Simulation summary

Sn2MgCaO6 [Imm2] | PBEsol (remark: doubtful: the cell and its end members may not have kept one structure) | energy relative to the composition-weighted average of CaSnO3 and MgSnO3 in their Imma forms: 11.47 meV per atom